| Formula | Space group | System | Functional | Remark | Drude plasma energy ħω_p averaged over directions [eV] | Bare in-plane plasma frequency ω_p,ab [eV] | ρ × λ (directional average) [10⁻¹⁶ Ω m²] |
|---|---|---|---|---|---|---|---|
| TaNiRhZn | I-4m2 | on the lattice of TaIrRhZn | DFT (r2SCAN) | doubtful | 2.518 | 2.296 | 22.71 |